AuAl in P21/m, No. 11, uniaxial ε_[001] = +1.5%, ε⊥ = 0 by hybrid DFT (HSE06) → average DOS within approximately ±0.2 eV of the Fermi level 0.206 states/eV per atom
Heusler ZrCo2Sn by DFT (LDA) → average DOS within approximately ±0.2 eV of the Fermi level 0.739 states/eV per atom, average Fermi velocity 2.246 10⁵ m/s, spin polarisation of the electronic states near the Fermi level -19.67 %, maximum local spin moment 0.886 Bohr magnetons
Hg2Sn2TeSSe2 in Cm, No. 8 by rev-vdW-DF2 → average DOS within approximately ±0.2 eV of the Fermi level 0.242 states/eV per atom
CrB-type NbB, (010)-plane biaxial strain: +3% by DFT (r2SCAN) → average DOS within approximately ±0.2 eV of the Fermi level 0.225 states/eV per atom, average Fermi velocity 5.607 10⁵ m/s, E_strain 37.74 meV/atom, mean in-plane stress (negative in compression) 16.93 GPa
Cs3RbK2Bi2 in P3m1 by DFT-PBEsol → average DOS within approximately ±0.2 eV of the Fermi level 0.555 states/eV per atom
TiVCr in Imma by DFT-PBEsol → average DOS within approximately ±0.2 eV of the Fermi level 0.957 states/eV per atom, Hill shear modulus 56.81 GPa, aggregate Young's modulus Y (VRH) 153.8 GPa, Poisson's ratio (Voigt–Reuss–Hill average) 0.354, vL (polycrystal) 6.422 km s⁻¹, vt (polycrystal) 3.053 km s⁻¹
HfPdHg2 in P4/mmm, No. 123 by AM05 → average DOS within approximately ±0.2 eV of the Fermi level 0.823 states/eV per atom
Ti3VCrN5 in R3m, No. 160, +2% biaxial strain parallel to (0001), zero out-of-plane strain by DFT (r2SCAN) → average DOS within approximately ±0.2 eV of the Fermi level 0.484 states/eV per atom, spin polarisation of the electronic states near the Fermi level 22.04 %, maximum local spin moment 2.462 Bohr magnetons